Simulation summary

monoclinic Na2TiV2S6 [C2/m] | r²SCAN | site moments (Ti) 0.21 μB | site moments (V) 1.67 μB
tetragonal V2MnFe [P4/mmm] | r²SCAN | log moment slope with log volume 1.50 | hydrostatic bulk modulus 111 GPa